Computed values

initially clean W(110) after adsorption of 3.5 N atoms per nm², periodic surface cell, 0.85 nm² in area
functional: r2SCAN+rVV10
remark: this method missed its lab check on level shifts
Φ: 5.12 eV
work function change upon surface modification: 0.19 eV

MoSi2 (No. 139), freestanding 1.19 nm thick membrane with (101) surface orientation, made, slab of 12 atomic layers cleaved to leave Si 0.99 Å above the underlying Mo plane on each face, upper face carrying an ordered array of 7.4 N adatoms per nm²
functional: RPBE on rescaled r2SCAN geometries
remark: this method missed its lab check on elements' work functions; partly reconstructed from the ideal cut
WF (avg. of top and bottom faces): 4.82 eV

MoP (No. 187), freestanding 1.13 nm thick membrane with (11-20) surface orientation, made, slab of 7 atomic layers, ordered N adlayer (5.6 atoms/nm²) on the top surface
functional: PBEsol on rescaled r2SCAN geometries
remark: this method missed its lab check on elements' work functions
WF (avg. of top and bottom faces): 4.88 eV

RuSi (No. 221), freestanding 3.06 nm thick membrane with (100) surface orientation, made, 21 atomic planes thick, silicon outermost on each side
functional: PBEsol on rescaled r2SCAN geometries
remark: this method missed its lab check on elements' work functions
work function Φ: 5.45 eV

Ni2Si (No. 62), freestanding 0.74 nm thick membrane with (010) surface orientation, made, thickness of 4 atomic planes
functional: PBEsol on rescaled r2SCAN geometries
remark: this method missed its lab check on elements' work functions
work function Φ: 5.03 eV

IrAl3 (No. 194), freestanding 3.1 nm thick membrane with (0001) surface orientation, made, 24 atomic planes, both surfaces truncated at the Al plane 1.32 Å above the next Al/Ir plane
functional: DFT (r2SCAN)
remark: this method missed its lab check on elements' work functions; magnetic here, unlike the bulk, perhaps spuriously
work function Φ: 3.86 eV

W2N (No. 141), freestanding [001]-oriented nanowire, 0.48 nm in diameter,, modeled as a periodic W8N4 cell of 12 atoms
functional: DFT (r2SCAN)
remark: this method missed its lab check on elements' work functions; magnetic here, unlike the bulk, perhaps spuriously; counted from a Fermi level inside its gap
work function Φ: 3.80 eV

Al3Pd2 (No. 164), freestanding [10-10]-oriented nanowire, 1.03 nm in diameter,, modeled as a periodic Al22Pd16 cell of 38 atoms
functional: DFT (r2SCAN)
remark: this method missed its lab check on elements' work functions
work function Φ: 4.39 eV

initially clean Ir(111) after adsorption of 15.7 H atoms per nm², periodic surface cell, 0.76 nm² in area
functional: r2SCAN+rVV10
remark: this method missed its lab check on level shifts
Φ: 5.57 eV
work function change upon surface modification: -0.08 eV

Cp-covered NiAl(100) surface terminated by Al, slab area 1.49 × 10⁻¹⁴ cm² per cell
functional: rev-vdW-DF2
remark: a forced packing, past saturation
Φ(θ = 5.4 nm⁻²): 4.13 eV
mean atoms-in-molecules (Bader) net charge per adsorbate at 5.4 per square nanometre: -1.05 e

TaC (No. 225), freestanding 2.23 nm thick membrane with (100) surface orientation, made, thickness of 10 atomic planes
functional: RPBE on rescaled r2SCAN geometries
remark: this method missed its lab check on elements' work functions
work function Φ: 3.53 eV

NiSi (No. 62), freestanding 1.17 nm thick membrane with (010) surface orientation, made, slab of 7 atomic layers, ordered Cl adlayer (3.5 atoms/nm²) on the top surface
functional: PBEsol on rescaled r2SCAN geometries
remark: this method missed its lab check on elements' work functions
WF (avg. of top and bottom faces): 4.96 eV

HfN (No. 225), freestanding [110]-oriented nanowire, 0.6 nm in diameter,, modeled as a periodic Hf4N4 cell of 8 atoms
functional: PBEsol on rescaled r2SCAN geometries
remark: this method missed its lab check on elements' work functions
work function Φ: 3.54 eV

I/θ-CuAl2(101) (Al/Cu-terminated), atomic adlayer, slab area 1.41 × 10⁻¹⁴ cm² per cell
functional: rev-vdW-DF2
Φ(θ = 0.7 nm⁻²): 4.63 eV
mean atoms-in-molecules (Bader) net charge per adsorbate at 0.7 per square nanometre: -0.58 e
Φ(θ = 2.1 nm⁻²): 4.63 eV
mean atoms-in-molecules (Bader) net charge per adsorbate at 2.1 per square nanometre: -0.57 e
Φ(θ = 3.6 nm⁻²): 4.61 eV
mean atoms-in-molecules (Bader) net charge per adsorbate at 3.6 per square nanometre: -0.56 e

C2H5-covered Al/Cu-terminated η2-CuAl(001) surface (axes b < c < a), slab area 1.23 × 10⁻¹⁴ cm² per cell
functional: rev-vdW-DF2
Φ(θ = 4.1 nm⁻²): 4.33 eV
mean atoms-in-molecules (Bader) net charge per adsorbate at 4.1 per square nanometre: -0.70 e
Φ(θ = 4.9 nm⁻²): 4.46 eV
mean atoms-in-molecules (Bader) net charge per adsorbate at 4.9 per square nanometre: -0.69 e
Φ(θ = 5.7 nm⁻²): 4.49 eV
mean atoms-in-molecules (Bader) net charge per adsorbate at 5.7 per square nanometre: -0.68 e

initially bare Ru(10-10), after adsorbing 2.2 S per nm², 0.92 nm² cell
functional: r2SCAN+rVV10
remark: r2SCAN+rVV10's magnetism here may be an artefact; this method missed its lab check on level shifts
Φ: 4.87 eV
work function change upon surface modification: 0.01 eV

Cu2Al3 (P-3m1), free-standing 1.06 nm diameter [2-1-10] nanowire, 25 atoms per repeat, as Al15Cu10
functional: DFT (r2SCAN)
remark: this method missed its lab check on elements' work functions; magnetic here, unlike the bulk, perhaps spuriously; not relaxed again in its lowest spin state
work function Φ: 4.36 eV

NbN(100) slab, initially bare, with H surface coverage of 15.5 atoms per square nanometre, periodic surface cell, 0.78 nm² in area
functional: RPBE//r2SCAN+rVV10
remark: a rebuilt layer, which a real surface needn't reach
Φ: 2.96 eV
work function change upon surface modification: -0.04 eV

ZrSi2 (Cmcm), free-standing 0.93 nm diameter [100] nanowire, 15 atoms per repeat, as Zr5Si10
functional: RPBE on rescaled r2SCAN geometries
remark: this method missed its lab check on elements' work functions; partly reconstructed from the ideal cut
work function Φ: 3.71 eV

Al2Au (No. 225), freestanding [110]-oriented nanowire, 1.49 nm in diameter,, modeled as a periodic Al27Au14 cell of 41 atoms
functional: PBEsol on rescaled r2SCAN geometries
remark: this method missed its lab check on elements' work functions; partly reconstructed from the ideal cut
work function Φ: 4.26 eV

initially clean Cu(100) after adsorption of 1.0 S atoms per nm², periodic surface cell, 1.01 nm² in area
functional: RPBE//r2SCAN+rVV10
remark: r2SCAN+rVV10 missed its lab check on level shifts
Φ: 4.53 eV
work function change upon surface modification: 0.19 eV

initially clean Ag(111) after adsorption of 1.2 H atoms per nm², periodic surface cell, 0.86 nm² in area
functional: r2SCAN+rVV10
remark: this method missed its lab check on level shifts
Φ: 4.53 eV
work function change upon surface modification: 0.03 eV

formerly bare ZrN(100) after exchanging 2.4 N per nm² for O at 2 O per N, periodic surface cell, 0.84 nm² in area
functional: r2SCAN+rVV10
remark: a rebuilt layer, which a real surface needn't reach
Φ: 3.20 eV
work function change upon surface modification: 0.91 eV

IrSi (No. 62), freestanding 1.25 nm thick membrane with (101) surface orientation, made, 18 atomic planes, both surfaces ending in Ir 0.21 Å above the adjacent Si plane as cut
functional: PBEsol on rescaled r2SCAN geometries
remark: this method missed its lab check on elements' work functions
work function Φ: 4.73 eV